| compound | symmetry | system | method | remark | result |
|---|---|---|---|---|---|
| GaBAs₂ | P4̄m2, tetragonal | -3.6% uniaxial strain along [110], other dimensions held | GGA-PBE | - | ΔE vs. the undeformed cell 11.17 meV/atom; uniaxial stress (+ tensile, − compressive) -5.415 GPa |
| WC-type ZrTe | - | -2.4% uniaxial strain along [0001] | PET-OMAD-S (machine-learned potential) | - | ΔE vs. the undeformed cell 6.062 meV/atom; uniaxial stress (+ tensile, − compressive) -3.438 GPa |
| RbN₃ | P4/mmm, tetragonal | -1.5% biaxial strain in the (100) plane | GGA-PBEsol | - | ΔE vs. the undeformed cell 1.840 meV/atom; mean biaxial stress (tension positive) -0.913 GPa |
| B₂NAs | P4̄m2, tetragonal | +3% uniaxial strain along [110] | PET-OMat-S (machine-learned potential) | - | ΔE vs. the undeformed cell 9.050 meV/atom; uniaxial stress (+ tensile, − compressive) 10.27 GPa |
| C | Fd3̄m, cubic | -2% biaxial strain in the (001) plane | PET-MAD-S 1.6 (machine-learned potential) | - | ΔE vs. the undeformed cell 16.29 meV/atom; mean biaxial stress (tension positive) -23.94 GPa |
| zinc-blende BP | - | +2.4% uniaxial strain along [111] | GGA-PBE | - | ΔE vs. the undeformed cell 8.051 meV/atom; uniaxial stress (+ tensile, − compressive) 9.091 GPa |
| fluorite-type SrCl2 | Fm-3m | +3% biaxial strain in the (001) plane, other dimensions held | PET-OMat-S (machine-learned potential) | - | ΔE vs. the undeformed cell 12.70 meV/atom; mean biaxial stress (tension positive) 2.174 GPa |
| SrGaGeH | P3m1 | +1% biaxial strain in the (0001) plane | DFT-LDA | - | ΔE vs. the undeformed cell 1.865 meV/atom; mean biaxial stress (tension positive) 1.605 GPa |
| rock-salt SrTe | - | -3% uniaxial strain along [001], other dimensions held | GGA-PBEsol | - | ΔE vs. the undeformed cell 10.15 meV/atom; uniaxial stress (+ tensile, − compressive) -3.146 GPa |
| InAlP₂ | P3m1, trigonal | +0.8% biaxial strain in the (0001) plane | GFN1-xTB (tight binding) | - | ΔE vs. the undeformed cell 1.172 meV/atom; mean biaxial stress (tension positive) 1.079 GPa |
| δ-HAlO₂ | Pmn2₁, orthorhombic | +3% biaxial strain in the (001) plane | r²SCAN+rVV10 | - | ΔE vs. the undeformed cell 15.44 meV/atom; mean biaxial stress (tension positive) 11.58 GPa |
| zinc-blende BeSe | F4̄3m, cubic | -1.2% uniaxial strain along [110] | MACE-MPA-0 (machine-learned potential) | - | ΔE vs. the undeformed cell 1.016 meV/atom; uniaxial stress (+ tensile, − compressive) -1.534 GPa |
| ScInN2 | R3m | -0.8% biaxial strain in the (0001) plane | DFT-LDA | - | ΔE vs. the undeformed cell 1.674 meV/atom; mean biaxial stress (tension positive) -2.332 GPa |
| H₂CdO₂ | P3̄m1, trigonal | -0.8% biaxial strain in the (0001) plane | PET-MAD-S 1.6+D3(BJ) (machine-learned potential) | - | ΔE vs. the undeformed cell 0.610 meV/atom; mean biaxial stress (tension positive) -1.266 GPa |
| Cd₂STe | P4̄m2, tetragonal | +0.75% biaxial strain in the (001) plane | PBE+D3(BJ) | - | ΔE vs. the undeformed cell 0.298 meV/atom; mean biaxial stress (tension positive) 0.289 GPa |
| BN | P6̄m2, hexagonal | +3% biaxial strain in the (0001) plane, other dimensions held | GFN1-xTB (tight binding) | - | ΔE vs. the undeformed cell 51.23 meV/atom; mean biaxial stress (tension positive) 27.44 GPa |
| calcite-type MgCO₃ | - | -0.8% biaxial strain in the (10-10) plane | GGA-PBEsol | - | ΔE vs. the undeformed cell 1.029 meV/atom; mean biaxial stress (tension positive) -1.804 GPa |
| cubic Mg₂Si | - | -0.75% uniaxial strain along [110] | CHGNet 0.3.0 (machine-learned potential) | - | ΔE vs. the undeformed cell 0.078 meV/atom; uniaxial stress (+ tensile, − compressive) -0.151 GPa |
| Ti₂CGe MAX phase | - | -1.5% uniaxial strain along [0001] | MACE-MPA-0 (machine-learned potential) | - | ΔE vs. the undeformed cell 1.530 meV/atom; uniaxial stress (+ tensile, − compressive) -2.456 GPa |
| rock-salt CaS | Fm-3m | +1.6% biaxial strain in the (111) plane | GGA-PBEsol | - | ΔE vs. the undeformed cell 3.739 meV/atom; mean biaxial stress (tension positive) 1.781 GPa |
| fcc Au | - | -1% biaxial strain in the (001) plane | PET-OMat-S (machine-learned potential) | - | ΔE vs. the undeformed cell 0.249 meV/atom; mean biaxial stress (tension positive) -0.237 GPa |
| B1 PbS | - | +3% biaxial strain in the (111) plane, other dimensions held | PET-MAD-S 1.6 (machine-learned potential) | - | ΔE vs. the undeformed cell 17.37 meV/atom; mean biaxial stress (tension positive) 3.287 GPa |
| alpha-LiFeO2-type LiInO₂ | - | +2% biaxial strain in the (001) plane | PBE+D3 | - | ΔE vs. the undeformed cell 5.321 meV/atom; mean biaxial stress (tension positive) 3.758 GPa |
| rhombohedral NaN₃ | - | +3% uniaxial strain along [11-20] | SevenNet-0 (machine-learned potential) | - | ΔE vs. the undeformed cell 1.102 meV/atom; uniaxial stress (+ tensile, − compressive) 0.742 GPa |
| rock-salt KF | - | +1% biaxial strain in the (001) plane | PBEsol+D3 | - | ΔE vs. the undeformed cell 0.490 meV/atom; mean biaxial stress (tension positive) 0.757 GPa |
| hexagonal diamond Si | P63/mmc | +1% biaxial strain in the (0001) plane | GGA-PBE | - | ΔE vs. the undeformed cell 2.744 meV/atom; mean biaxial stress (tension positive) 2.118 GPa |
| Li₃Sb | Fm3̄m, cubic | -2.25% uniaxial strain along [111], other dimensions held | MACE-MPA-0 (machine-learned potential) | - | ΔE vs. the undeformed cell 2.851 meV/atom; uniaxial stress (+ tensile, − compressive) -2.363 GPa |
| Cu | Fm-3m | -2.25% biaxial strain in the (001) plane | GGA-PBE | doubtful | ΔE vs. the undeformed cell 6.345 meV/atom |
| blue gold (AuIn₂) | - | -1% uniaxial strain along [110] | PET-MAD-S 1.6 (machine-learned potential) | - | ΔE vs. the undeformed cell 0.364 meV/atom; uniaxial stress (+ tensile, − compressive) -0.460 GPa |
| InGaP₂ | P3m1, trigonal | +3.6% uniaxial strain along [0001], other dimensions held | GFN1-xTB (tight binding) | - | ΔE vs. the undeformed cell 13.59 meV/atom; uniaxial stress (+ tensile, − compressive) 4.850 GPa |
| zinc-blende ZnS | - | +4.5% shear strain between [001] and [110] | RPBE+D3 | - | ΔE vs. the undeformed cell 5.504 meV/atom; shear stress τ 2.010 GPa |
| fluorite CaF₂ | - | +1% uniaxial strain along [001] | PET-MAD-S 1.6 (machine-learned potential) | - | ΔE vs. the undeformed cell 0.573 meV/atom; uniaxial stress (+ tensile, − compressive) 1.374 GPa |